When the point defect Si_Ge^{×} (site 6 of 7) in Ge7Si (Pm, no. 6) (32-atom host supercell, Si-rich regime) is calculated with revTPSS (remark: doubtful: it includes the strain energy of another functional's geometry), the E_f is 0.06 eV.

We ran HISS on the (010) La2WN4 surface (Fddd, no. 70) (film 5.3 angstroms in thickness) and found that its calculated bandgap energy is 2.64 eV.

We ran AM05+U+SOC on Cs2UBr6 (cesium hexabromouranate(IV)) (Fm-3m, no. 225) and found that its net magnetic moment μ is 0.16 μ_B/atom.

When the point defect V_N^{×} (site 2 of 3) in In4N3P (P3m1, no. 156) (32-atom simulation cell) is calculated with r2SCAN, the mean outward NN displacement Δr around the defect is -0.036 Å and the greatest distance moved by any host atom is 0.145 Å.